{"compound": "WTaSiGe3", "space_group": "C2", "method": "PBEsol", "D(E) averaged from about 0.2 eV below to about 0.2 eV above E_F [states/eV per atom]": 0.468}